At the r2SCAN level, the Al3Hf5N(10-11) surface (P6_3/mcm, hexagonal) shows a surface energy of 2.08 J/m2.
According to r2SCAN, the (11-20) surface of Mn6Co5Ga (P3m1) has a surface energy of 2.16 J/m2.
According to r2SCAN, the Ti3Zr2Ge4(001) surface (P2_1/c, monoclinic) has a surface energy of 1.99 J/m2.
At the r2SCAN level, the SnAcO(100) surface (P4/nmm, tetragonal) (remark: perhaps lowered by a distortion) shows a surface energy of 0.63 J/m2.
According to r2SCAN+rVV10, the (11-20) surface of wurtzite ZnS (P63mc) has a surface energy of 0.64 J/m2.
According to r2SCAN+rVV10, the (001) surface of Ca3Al2As4 (C2/c) has a surface energy of 0.83 J/m2.
At the r2SCAN+rVV10 level, the (0001) surface of Ti4PbC3 (P63/mmc) shows a surface energy of 1.59 J/m2.
At the r2SCAN+rVV10 level, the (112) surface of SrAg2Bi2 (P4/nmm) shows a surface energy of 0.62 J/m2.
At the r2SCAN level, the W13Ti3(221) surface (Pm-3m, cubic) shows a surface energy of 3.51 J/m2.
According to r2SCAN, the Sn2Zn2Sb3P(001) surface (C2, monoclinic) has a surface energy of 0.54 J/m2.
According to r2SCAN+rVV10, the CaAl(HAsO4)(AsO4)·2H2O(100) surface (P2_1, monoclinic) (remark: perhaps lowered by a distortion) has a surface energy of 0.80 J/m2.
At the r2SCAN level, the Zr7O11N2(12-1) surface (P1, triclinic) shows a surface energy of 1.22 J/m2.